We ran r2SCAN on a (100)-oriented surface of orthorhombic magnesium mercury zinc telluride (MgHg2Zn2Te5) in Imm2 (4.4 Å film) and found that its ionization potential is 5.27 eV.

When a neutral platinum monovacancy in a sheet of platinum nickel oxide (Pt3NiO8) (36-atom cell) is calculated with BEEF-vdW, the ionization potential is 7.55 eV.

When the (100) surface of BaMgY2O5 in Immm (7.5 Å film) is calculated with TPSS, the ionization potential is 4.00 eV.

When a (010)-oriented orthorhombic CsOsNO3 surface in Pnma (10.9 Å film) is calculated with HISS+SOC, the ionization potential is 8.48 eV.

When a (100)-oriented orthorhombic Cd3Zn2S3Se2 surface in Imm2 (6.0 Å film) is calculated with r2SCAN, the ionization potential is 5.74 eV.

We ran r2SCAN on a (100)-oriented surface of orthorhombic strontium gold tin sulfide (SrAu2SnS4) in I222 (16.2 Å film) and found that its ionization potential is 5.82 eV.

We ran HSE06 on a (010)-oriented surface of triclinic vanadium selenide (V2Se3) in P-1 (13.2 Å film) (remark: not the ground state; doubtful: this k-mesh is coarse for a metal) and found that its ionization potential is 5.55 eV.

We ran r2SCAN on a 2D sheet of monoclinic CrSeI in P2_1/m (2 layers) and found that its ionization potential is 5.57 eV.